DFT results

Calculations on acetylacetone (enol) adsorbed on chlorinated rutile TiO2(110), with 2.6 terminal Cl and 2.6 bridging Cl per nm² (coverage 0.87 per nm², intact) with r2SCAN+rVV10 yield a shortest O-Ti bond length between adsorbate and surface of 1.95 Å, a shortest donor-H-to-acceptor distance in O-H···Cl hydrogen bonds from the adsorbate of 1.93 Å, a largest Δd(O-H) on adsorption of -0.029 Å, a largest Δd(C-O) on adsorption of 0.015 Å and a maximum change in C–C bond length upon adsorption of -0.012 Å. With rev-vdW-DF2, we obtain for hexafluoroacetylacetone (enol) adsorbed on TiN(111), with a full layer of NH in the places of the next N (coverage 1.08 per nm², intact) (remark: an idealized termination; a bond of the surface opens) a shortest O-Ti bond length between adsorbate and surface of 1.92 Å. Calculations on acetylacetone (enol) adsorbed on bare C54-TiSi2(001) (coverage 0.64 per nm², intact) with rev-vdW-DF2 (remark: the thin slab distorts; the surface is metastable, as it has a lower form) yield a shortest O-Ti bond length between adsorbate and surface of 1.87 Å.